{"formula": "rhombohedral ThCaN2", "sg": "R-3m, rhombohedral", "xc": "HSE06+D3", "calculated smallest direct gap [eV]": 2.15, "crystal density [g/cc]": 7.72}